Calculated properties

## HfO<sub>2</sub> in the amorphous state, one He atom, at the bottleneck of one simulation cell, within a ring of 3 Hf and 3 O, centered 1.62 Å from the nearest atom of the unperturbed glass, shortest contact He···O 1.94 Å
r2SCAN+rVV10 results
remark: a learned potential made the glass
length of the diffusive jump over the energy barrier: 2.6 Å
Δr<sub>max</sub> of the glass atoms (initial to final state of the jump): 0.4 Å
barrier height of that single hop above the higher of its two minima, at coarser numerical settings: 0.65 eV
E<sub>TS</sub> − E(deeper site) for that single hop at coarser settings: 0.80 eV

## 7 at.% F-doped silica glass (SiOF) modeled as Si<sub>36</sub>F<sub>8</sub>O<sub>68</sub>, one HCl molecule, bottleneck site of one supercell, within a ring formed by 11 Si and 11 O atoms, centred 2.2 Å from the closest atom of the undistorted network, shortest contact H···F = 2.31 Å
r2SCAN+rVV10 results
remark: the glass is a bond-switching model
length of the diffusive jump over the energy barrier: 6.7 Å
Δr<sub>max</sub> of the glass atoms (initial to final state of the jump): 0.5 Å
barrier height of that single hop above the higher of its two minima, at coarser numerical settings: 0.49 eV
E<sub>TS</sub> − E(deeper site) for that single hop at coarser settings: 1.00 eV

## a-SiO<sub>2</sub> after densification, one Ar atom, at the bottleneck of one simulation cell, within a ring of 8 Si and 8 O, centered 1.71 Å from the nearest atom of the unperturbed glass, shortest contact Ar···O 2.52 Å
r2SCAN+rVV10 results
remark: the glass is a bond-switching model
length of the diffusive jump over the energy barrier: 6.4 Å
Δr<sub>max</sub> of the glass atoms (initial to final state of the jump): 0.5 Å
barrier height of that single hop above the higher of its two minima, at coarser numerical settings: 0.88 eV
E<sub>TS</sub> − E(deeper site) for that single hop at coarser settings: 2.17 eV

## HfSiO<sub>4</sub> in the amorphous state, one N2 molecule, at the bottleneck of one simulation cell, within a ring of 1 Hf, 5 Si and 6 O, centered 1.87 Å from the nearest atom of the unperturbed glass, shortest contact N···O 2.42 Å
r2SCAN+rVV10 results
remark: a learned potential made the glass
length of the diffusive jump over the energy barrier: 3.8 Å
Δr<sub>max</sub> of the glass atoms (initial to final state of the jump): 0.5 Å
barrier height of that single hop above the higher of its two minima, at coarser numerical settings: 0.95 eV
E<sub>TS</sub> − E(deeper site) for that single hop at coarser settings: 1.71 eV

## porous OSG (SiCOH) network of composition Si<sub>27</sub>C<sub>18</sub>O<sub>45</sub>H<sub>54</sub> with three Si atoms for every two methyl groups, one H2 molecule, at the migration bottleneck of one glass model, centred 2.77 Å from the nearest atom before gas insertion, tightest contact 2.72 Å from guest H to host H
r2SCAN+rVV10 results
remark: the glass is a bond-switching model; the top is approximate, as no saddle converged
length of the diffusive jump over the energy barrier: 3.5 Å
Δr<sub>max</sub> of the glass atoms (initial to final state of the jump): 0.2 Å
barrier height of that single hop above the higher of its two minima, at coarser numerical settings: 0.01 eV
E<sub>TS</sub> − E(deeper site) for that single hop at coarser settings: 0.02 eV

## hydrogenated amorphous carbon (a-C:H, 36 at.% H, C<sub>96</sub>H<sub>54</sub> cell), one CO molecule, in the limiting constriction of one cell, whose centre lies 1.75 Å from the nearest atom of the undistorted network, shortest contact 1.78 Å for O···H
r2SCAN+rVV10 results
remark: the glass is a bond-switching model; for the intact gas, which may also react with the glass
length of the diffusive jump over the energy barrier: 3.3 Å
Δr<sub>max</sub> of the glass atoms (initial to final state of the jump): 0.7 Å
barrier height of that single hop above the higher of its two minima, at coarser numerical settings: 0.02 eV
E<sub>TS</sub> − E(deeper site) for that single hop at coarser settings: 1.80 eV

## Al<sub>3</sub>O<sub>3</sub>N in the amorphous state, one He atom, at the bottleneck of one cell, ring of 4 Al, 1 N and 3 O atoms, centered 1.7 Å from the nearest atom of the unperturbed glass, shortest He–Al distance 1.87 Å
r2SCAN+rVV10 results
remark: a learned potential made the glass
length of the diffusive jump over the energy barrier: 2.8 Å
Δr<sub>max</sub> of the glass atoms (initial to final state of the jump): 0.2 Å
barrier height of that single hop above the higher of its two minima, at coarser numerical settings: 0.25 eV
E<sub>TS</sub> − E(deeper site) for that single hop at coarser settings: 1.39 eV

## Ta<sub>2</sub>O<sub>5</sub> in the amorphous state, one N2 molecule, at the bottleneck of one simulation cell, within a ring of 5 Ta and 5 O, centered 1.31 Å from the nearest atom of the unperturbed glass, shortest contact N···O 2.41 Å
r2SCAN+rVV10 results
remark: a learned potential made the glass; bonds of the glass change
length of the diffusive jump over the energy barrier: 5.8 Å
Δr<sub>max</sub> of the glass atoms (initial to final state of the jump): 2.2 Å
barrier height of that single hop above the higher of its two minima, at coarser numerical settings: 1.38 eV
E<sub>TS</sub> − E(deeper site) for that single hop at coarser settings: 2.93 eV